Computed values

Q: What does PBEsol give for cubic SrSiF6 (strontium hexafluorosilicate) [No. 225]?
A: The formation energy is -3.54 eV per atom.